A surface Co atom (bonded to H and 9 Co, and to C of the adsorbate; level with the adsorbate-free surface's top heavy atom) beside the adsorbed product of the step NMe2* → MeN=CH2* + H* (earlier: NMe2 is adsorbed alone) on pristine cobalt (0001) substrate (adsorbed at an areal density of 1.19/nm²) was studied in r²SCAN+rVV10 (remark: the product may have lower forms), where its internuclear distance of the cobalt-hydrogen bond equals 1.77 angstrom, its shortest Co–Co bond equals 2.39 angstrom, its largest bond length d(Co–Co) equals 2.63 angstrom and its length of the Co-C bond to the adsorbed species equals 2.12 angstrom.